Computed values

With LDA, we obtain for TiO2 anatase ((112) film at +3% biaxial strain, space group C2/c, the ideal anatase cell's axes a ≤ b, single domain at 0 K and fixed strain) (remark: the same calculation in r2SCAN+rVV10 missed its lab check) an average static permittivity ⟨ε_s⟩ of 50.3, a through-thickness static relative permittivity of 43.3, a static dielectric constant along a of 60.4, a b-axis static k value of 60.4 and a static ε_r along c of 30.0.
With LDA, we obtain for ferroelectric Pca21-phase Hf0.75Zr0.25O2 with uncompensated V_O (4.69% of O sites) (stress-free, one quasi-random Hf24Zr8O61 cell) (remark: not checked against measurements) a tr(ε^S)/3 (static, relative) of 23.0, an average ion-clamped dielectric constant ε_∞ of 6.13, a static dielectric constant for E ∥ a (long axis), clamped cell of 20.1, a static dielectric constant along b at fixed strain of 24.9 and an ε_33^S (static, polar axis c) of 24.0.
Calculations on monoclinic (P21/c) HfO2 with Lu on 6.25% of the cation sites and Ta on 6.25% of the cation sites (stress-free, one quasi-random Hf28Lu2Ta2O64 cell) with r²SCAN+rVV10 yield a tr(ε^S)/3 (static, relative) of 17.7, a lowest principal static dielectric constant at constant strain of 14.4, an intermediate principal clamped static permittivity ε^S of 18.6 and a maximum principal value of the clamped static dielectric tensor (constant strain) of 20.2.
With r²SCAN+rVV10, we obtain for tetragonal (P42/nmc) Hf0.5Zr0.5O2 with Al on 6.25% of the cation sites and compensating vacancies on 1.56% of the O sites (clamped to the polar phase's (111) plane at -2% biaxial strain, in its own lowest orientation, one quasi-random Hf15Zr15Al2O63 cell) (remark: this method missed its lab check; the tetragonal cell is distorted, and is tetragonal only on average) a tr(ε^S)/3 (static, relative) of 30.2, a static permittivity normal to the film at fixed strain, with its fourfold axis at about 55° to the film's normal of 25.2, a lowest principal static dielectric constant at constant strain of 18.8, an intermediate principal clamped static permittivity ε^S of 27.7 and a maximum principal value of the clamped static dielectric tensor (constant strain) of 44.2.
Calculations on tetragonal (P42/nmc) ZrO2 with Ga on 12.5% of the cation sites and Nb on 12.5% of the cation sites (stress-free, one quasi-random Zr24Ga4Nb4O64 cell) with HSE06 (remark: the same calculation in r2SCAN+rVV10 missed its lab check; the tetragonal cell is distorted, and is tetragonal only on average; the cell is held, and may deform if free; linear only in small fields) yield a tr(ε^S)/3 (static, relative) of 44.9, a lowest principal static dielectric constant at constant strain of 18.7, an intermediate principal clamped static permittivity ε^S of 55.8 and a maximum principal value of the clamped static dielectric tensor (constant strain) of 60.2.
Calculations on anatase TiO2 with 1 Zn for Ti and 1 O vacancy in 8 formula units (lowest arrangement found, stress-free, space group Cm, the ideal anatase cell's axes a ≤ b, single domain at 0 K and fixed strain) with r²SCAN+rVV10 with PBEsol's Born charges and ε∞ (remark: this method missed its lab check; the cell is polar, so this may be a frozen ferroelectric's response) yield an average static permittivity ⟨ε_s⟩ of 37.6, a static dielectric constant along a of 37.3, a b-axis static k value of 52.1 and a static ε_r along c of 23.5.
Calculations on rutile TiO2 with 1 Hf for Ti in 8 formula units ((101) film clamped to the lattice of RuO2, space group P-1, the ideal rutile cell's axes, single domain at 0 K and fixed strain) with PBEsol (remark: the same calculation in r2SCAN+rVV10 missed its lab check; a very soft mode makes the permittivity uncertain normal to the film; for one orientation of the dopants; undoped rutile TiO2 comes out much too soft) yield an average static permittivity ⟨ε_s⟩ of 268, a through-thickness static relative permittivity of 520, a static dielectric constant along a of 251, a b-axis static k value of 149 and a static ε_r along c of 404.
Calculations on tetragonal P42/nmc HfO2 with Ce substituting 18.8% of the cations (stress-free, one quasi-random Hf26Ce6O64 cell) with LDA (remark: the same calculation in r2SCAN+rVV10 missed its lab check; the tetragonal cell is distorted, and is tetragonal only on average) yield a tr(ε^S)/3 (static, relative) of 29.3, a lowest principal static dielectric constant at constant strain of 25.9, an intermediate principal clamped static permittivity ε^S of 29.9 and a maximum principal value of the clamped static dielectric tensor (constant strain) of 32.2.